Calculated properties

PET-OMat-S (machine-learned potential) predicts that ordered PbS0.75Se0.25 [P21/m, monoclinic] has a compression modulus of 49 GPa.
PBEsol gives LaPdAs [Cmcm] a compression modulus of 103 GPa.
EAM (force field) gives Ni3Pd4Co7 [P3m1, trigonal] a compression modulus of 166 GPa.
PBEsol predicts that W5V2C2N5 [P3m1, trigonal] has a compression modulus of 387 GPa.
PBEsol predicts that V3Ta4C7 [R-3m, rhombohedral] has a compression modulus of 329 GPa.
LDA gives Pt3MnO8 [R-3m, rhombohedral] (remark: not the ground state) a compression modulus of 81 GPa.
PBEsol gives Sr5N2Se2 [C2/m, monoclinic] a compression modulus of 48 GPa.
SevenNet-l3i5 (machine-learned potential) gives InTl3Cu4Te8 [C2, monoclinic] a compression modulus of 44 GPa.
SevenNet-l3i5 (machine-learned potential) predicts that MgSc3O [Pm-3m, cubic] has a compression modulus of 101 GPa.
r2SCAN predicts that VY2AsO8 [I-4, tetragonal] has a compression modulus of 158 GPa.
EAM (force field) gives Co6WTa3 [P1, triclinic] (remark: doubtful: it relaxed to a cell whose proportions differ from the given one's by over 8%) a compression modulus of 205 GPa.
PBEsol gives In2F3 [C2/m, monoclinic] a compression modulus of 36 GPa.
EAM (force field) gives AlAgCu4Co2 [Pmm2, orthorhombic] a compression modulus of 107 GPa.
r2SCAN gives Ni9Sc2Ba [R-3m, rhombohedral] (remark: doubtful) a compression modulus of 134 GPa.
PBEsol gives Sn2Ag4Au3 [C2/m, monoclinic] a compression modulus of 115 GPa.
PBEsol predicts that BaRh4Sn6 [I-42m] has a compression modulus of 111 GPa.